| Crystal | Space group | System | Method | Remark | Result |
|---|---|---|---|---|---|
| triclinic Ga3BNAs3 | P1 | V_{As}⁰ (next to 4 Ga), supercell size: 32 atoms | DFT (LDA) | - | mean density of states in a window of roughly ±0.4 eV centred on EF 0.169 states/eV per atom |
| triclinic ZrSiP2 | P1 | Te_{P} (next to 1 Si), sublattice concentration 1/14 | DFT-HSE06 | - | mean density of states in a window of roughly ±0.4 eV centred on EF 0.189 states/eV per atom |
| tetragonal TaPd | P4/nmm | As_{Pd}, sublattice concentration 1/16 | DFT-r2SCAN | - | mean density of states in a window of roughly ±0.4 eV centred on EF 0.631 states/eV per atom |
| gray tin (Sn) | - | Fe_{Sn}, x_Fe = 6.25% | DFT-r2SCAN | - | mean density of states in a window of roughly ±0.4 eV centred on EF 0.291 states/eV per atom; net spin magnetisation per cell 3.657 μ_B; maximum local spin moment 3.357 μ_B |
| NiBi2 | Pa-3 | (110) surface, 9.2 Å film | rev-vdW-DF2 | - | mean density of states in a window of roughly ±0.4 eV centred on EF 0.611 states/eV per atom |
| orthorhombic Hf3TiNb2CoSb2 | Amm2 | - | r²SCAN+rVV10 | - | mean density of states in a window of roughly ±0.4 eV centred on EF 0.596 states/eV per atom; formation energy referenced to the P-62m phases of Hf3Ti3CoSb2 and Hf3Nb3CoSb2 -2.956 meV atom⁻¹ |
| SrTcO3 | Imma | - | SCAN | - | mean density of states in a window of roughly ±0.4 eV centred on EF 0.641 states/eV per atom |
| La3InO3 | C2/m | neutral C interstitial, 28-atom cell | DFT-HSE06 | doubtful | mean density of states in a window of roughly ±0.4 eV centred on EF 0.171 states/eV per atom |
| LaCu2GeSi | I4mm | neutral Si vacancy, 25-atom cell | DFT-r2SCAN | - | mean density of states in a window of roughly ±0.4 eV centred on EF 0.322 states/eV per atom |
| NbAgGa2 | P4/mmm | Zn substituting for Ga, 1 in 16 | DFT-r2SCAN | - | mean density of states in a window of roughly ±0.4 eV centred on EF 0.288 states/eV per atom |
| tetragonal YScTe | P4/nmm | - | r²SCAN+SOC | - | mean density of states in a window of roughly ±0.4 eV centred on EF 0.792 states/eV per atom |
| cubic perovskite BaNbO3 | - | Na_{Nb}, sublattice concentration 1/8 | r²SCAN+SOC | doubtful | mean density of states in a window of roughly ±0.4 eV centred on EF 0.187 states/eV per atom |
| orthorhombic CaPdCd | Pnma | V_{Ca}⁰, supercell size: 24 atoms | r²SCAN+D3(BJ) | - | mean density of states in a window of roughly ±0.4 eV centred on EF 0.378 states/eV per atom |
| hexagonal Ti4AgC3 | P63/mmc | - | DFT-PBEsol | - | mean density of states in a window of roughly ±0.4 eV centred on EF 0.461 states/eV per atom |
| tetragonal Ti2TaNbC4 | I4/mmm | Si_{C} (next to 2 Nb, 2 Ta and 2 Ti), sublattice concentration 1/16 | DFT-HSE06 | - | mean density of states in a window of roughly ±0.4 eV centred on EF 0.245 states/eV per atom |
| tetragonal Ni2AgAl3 | P4/mmm | - | DFT-r2SCAN | - | mean density of states in a window of roughly ±0.4 eV centred on EF 0.324 states/eV per atom |